First-principles data

The reaction Nb-O + H2O → Nb-OH + H-O of one molecule with one Nb-O bond in Nb2O5 (amorphous) (before reaction, molecule next to a 2 Å scissile bond chosen as representative, where the attacked niobium has 6 O ligands and the leaving oxygen binds 2 Nb at 163° to the bond) was studied in r2SCAN+rVV10 (remark: a learned potential made the glass; other bonds change too), where its net Bader charge of the niobium atom under attack equals 2.87 e, its QTAIM charge of the leaving O atom equals -1.13 e, its Bader charge of the molecule-derived O equals -1.30 e and its net Bader charge on the transferring H equals 0.68 e. Within r2SCAN, an isolated Al atom dissolved in bond-switching-generated amorphous SiO2 of standard density (EF at midgap) (remark: not checked against measurements; the glass is a bond-switching model) is found to have a lowest-energy charge state of 1 e. The reaction Si-H* + Ru(PhEt)(Et-chd) → Si-Ru(PhEt)(Et-chd·H)* (Ru(PhEt)(Et-chd) = (1-ethyl-1,4-cyclohexadiene)(ethylbenzene)ruthenium) on Si(100)-(2×1) with two H per dimer, one on each dimer atom (1.18 nm² supercell, gas pressure 10 Pa) was studied in transition-state theory on rev-vdW-DF2//r2SCAN+rVV10 (remark: this method missed its lab check on sticking probabilities; a lower path may exist; crowded by its periodic images; with estimated vibrations), where its log10[k(250 °C)/s⁻¹] for the adsorbed precursor state reacting equals -2.8. a V_Ga + 2H complex near the amorphous HfO2/amorphous InGa3Zn2O8 interface (z = 3.0 Å into amorphous InGa3Zn2O8, with z = 0 at interface 1) was studied in HSE06 (remark: one site in one model; includes a wider rearrangement of the stack; not checked against measurements), where its dissociation energy into 2 separate interstitial H atoms 4.9 Å into amorphous InGa3Zn2O8 (positive if bound), Fermi level at the conduction band minimum of amorphous InGa3Zn2O8 equals 1.16 eV.